| compound | space group | functional | remark | highest zone-center phonon frequency [cm⁻¹] |
|---|---|---|---|---|
| trigonal ScCuS2 | P3m1 | PBEsol | without LO-TO splitting | 371 |
| tetragonal Sn2CGe | P-4m2 | PET-OMat-S (machine-learned potential) | without LO-TO splitting | 448 |